DFT results

KAgN<sub>2</sub>O<sub>6</sub> (space group P2<sub>1</sub>/c); r²SCAN; hole mass (along b) 6.2 m_e; hole mass (at 2° from a) 13 m_e
NpAcNa<sub>2</sub>O<sub>6</sub> (space group P2<sub>1</sub>/c); r²SCAN; field gradient Vzz (Np) 12.2 ×10²¹ V/m²; field gradient's asymmetry (Np) 0.63
Sr5Nb5O16 (space group Pmn21); r²SCAN; mean Bader basin volume (Sr) 16.8 Å³; mean Bader basin volume (Nb) 11.5 Å³; mean Bader basin volume (O) 14.5 Å³
Al<sub>18</sub>Mo<sub>2</sub>Mg<sub>3</sub> (space group Fd-3m); r²SCAN; mean Bader charge (Mg) 1.49 e; mean Bader charge (Mo) -4.19 e; mean Bader charge (Al) 0.22 e
Fr2RuO2F4 (space group C2/m); r²SCAN; mean Bader basin volume (Fr) 37.3 Å³; mean Bader basin volume (Ru) 9.5 Å³; mean Bader basin volume (O) 16.3 Å³; mean Bader basin volume (F) 15.3 Å³
SnSrBa<sub>2</sub>O (space group Imma); r2SCAN+rVV10; states at Fermi level with spin-orbit coupling 0.02 per eV per atom
BiPd<sub>6</sub>Se (space group R-3m); r²SCAN; plasma frequency 4.22 eV; rms Fermi velocity 4.45 ×10⁵ m/s; resistivity times mean free path 13.1 ×10⁻¹⁶ Ω m²; lowest plasma frequency 3.92 eV; highest plasma frequency 4.37 eV; resistivity times mean free path along best axis 12.3 ×10⁻¹⁶ Ω m²
Rh<sub>9</sub>Nb<sub>2</sub>Sc (space group P4/mmm); r²SCAN; states at the Fermi level 0.62 per eV per atom
C<sub>15</sub>H<sub>15</sub>BrO<sub>3</sub> (space group P2<sub>1</sub>); r2SCAN+rVV10; electrons per atom (filled shells, C 2p) 2.8; band centre from the valence band top (filled shells, C 2p) -5.50 eV; electrons per atom (filled shells, H 1s) 0.7; band centre from the valence band top (filled shells, H 1s) -5.89 eV; electrons per atom (filled shells, O 2p) 4.4; band centre from the valence band top (filled shells, O 2p) -5.18 eV
GaFe<sub>4</sub>Ti<sub>3</sub> (space group P4/mmm); r²SCAN; site moments (Ga) -0.09 μB
BiInO3 (space group C2/c); r2SCAN shifted to the HSE06 gap; refractive index at 589 nm (along b) 2.22; refractive index at 589 nm (at 28° from c) 2.27; refractive index at 589 nm (at 47° from a) 2.29
ordered Hg<sub>0.5</sub>Cd<sub>0.5</sub>Te (space group R3m); r2SCAN+rVV10; gap slope with pressure 57.9 meV/GPa; calculated gap slope with log volume -2.49 eV; calculated least direct gap slope with log volume -2.49 eV; hydrostatic bulk modulus 43.0 GPa
BaSbF (space group P2<sub>1</sub>/m), 121Sb Mössbauer spectroscopy; r2SCAN+rVV10; isomer shift against InSb (Sb) -1.11 mm/s; quadrupole coupling (Sb) 22.29 mm/s; field gradient Vzz (Sb) -50.8 ×10²¹ V/m²; field gradient's asymmetry (Sb) 0.18
AuSr<sub>6</sub>As<sub>2</sub>N (space group P2<sub>1</sub>/c); r2SCAN+rVV10; states at the Fermi level 0.13 per eV per atom
Ba3Ag2Sn9 (space group Immm); r²SCAN; resistivity times mean free path along worst axis 48.7 ×10⁻¹⁶ Ω m²
Sc<sub>6</sub>Se<sub>5</sub> (space group C2/m); r²SCAN; width of hyperbolic range 0.00 eV; mean interband ε2 from 800 to 2500 nm 40
CuUAsN (space group P4/nmm); r²SCAN; plasma frequency 1.60 eV; rms Fermi velocity 2.08 ×10⁵ m/s; resistivity times mean free path 47.7 ×10⁻¹⁶ Ω m²; lowest plasma frequency 1.54 eV; highest plasma frequency 1.72 eV; resistivity times mean free path along best axis 39.5 ×10⁻¹⁶ Ω m²
C<sub>11</sub>H<sub>7</sub>ClFN<sub>3</sub>O (space group P-1); r2SCAN+rVV10; mean electron mass 9.70 electron masses
SrNiAl2 (space group Cmcm); r²SCAN (remark: metallic, and in good metals electrons carry most of the heat); bulk over shear modulus 1.47; longitudinal sound speed 5.33 km/s; transverse sound speed 3.18 km/s; mean sound speed 3.52 km/s; Debye temperature 381 K; minimum lattice thermal conductivity 0.86 W/(m K)
In<sub>3</sub>NiBa (space group I4mm); r²SCAN; interband ε2 (0.5 eV) 42; interband ε2 (0.75 eV) 40; interband ε2 (1 eV) 29; interband ε2 (1.25 eV) 23; interband ε2 (1.5 eV) 20; interband ε2 (2 eV) 15
Bi<sub>2</sub>AuCs<sub>5</sub> (space group R-3m); r2SCAN+rVV10; mean electron mass 0.21 electron masses
Ag2Mn3O8 (space group C2/m); r2SCAN+U; elastic constant (C44) 55.4 GPa; elastic constant (C55) 47.1 GPa; elastic constant (C66) 25.2 GPa; elastic constant (C15) -6.0 GPa; elastic constant (C25) -9.1 GPa; elastic constant (C35) -29.3 GPa
BiSn<sub>4</sub>Pd<sub>15</sub> (space group P4/mmm); r²SCAN; states at Fermi level with spin-orbit coupling 0.19 per eV per atom
MgGaAlS4 (space group I-4); r²SCAN; field gradient Vzz (Mg) 0.70 ×10²¹ V/m²; field gradient's asymmetry (Mg) 0.00; quadrupole coupling size (Mg) 3.37 MHz; highest NQR line (Mg) 1.01 MHz; field gradient Vzz (Ga) -0.048 ×10²¹ V/m²; field gradient's asymmetry (Ga) 0.00